With PBEsol, we obtain for MgIn2SiN4 (space group I-42m) (+2.4% biaxial strain in the (001) plane, other dimensions held) a hole eff. mass (directional harmonic avg.) of 0.890 mₑ, a strain energy E_s of 14.53 meV per atom and a direction-averaged in-plane stress σ_ip (positive for tension) of 7.342 GPa. Calculations on C2As2F12N2Te4 (space group P21/c) (at 3 GPa) with HSE06+D3(BJ) (remark: doubtful) yield a hole eff. mass (directional harmonic avg.) of 2.337 mₑ. Calculations on LiNbRhGa (space group F-43m) with LDA yield a hole eff. mass (directional harmonic avg.) of 0.248 mₑ. Calculations on KLaZrSnO6 (space group I-4) (+1% biaxial strain in the (110) plane) with r2SCAN yield a hole eff. mass (directional harmonic avg.) of 1.729 mₑ, a strain energy E_s of 2.788 meV per atom and a direction-averaged in-plane stress σ_ip (positive for tension) of 3.362 GPa. Calculations on Na2LaSbTe3S (space group Pm) with AM05 yield a hole eff. mass (directional harmonic avg.) of 0.504 mₑ. With r2SCAN+D3(BJ), we obtain for Sr2SeI2 (space group P-3m1) a hole eff. mass (directional harmonic avg.) of 0.719 mₑ and a median optical transition energy of 7.083 eV. With PBEsol, we obtain for BaGa2B2O7 (space group R32) (remark: doubtful) a hole eff. mass (directional harmonic avg.) of 8.178 mₑ. Calculations on Be2Ge2P3As (space group C2) with TASK yield a hole eff. mass (directional harmonic avg.) of 0.243 mₑ. With LDA, we obtain for C8H18N2Te4 (space group C2/m) a hole eff. mass (directional harmonic avg.) of 1.203 mₑ. With r2SCAN, we obtain for palmierite-type Ba3Nb2O8 (space group R-3m) (+1% biaxial strain in the (0001) plane, other dimensions held) (remark: doubtful) a hole eff. mass (directional harmonic avg.) of 2.326 mₑ. Calculations on Cd5Mg3S7Te (space group Cm) with PBEsol yield a hole eff. mass (directional harmonic avg.) of 0.469 mₑ. With r2SCAN, we obtain for r-boron nitride a hole eff. mass (directional harmonic avg.) of 0.931 mₑ.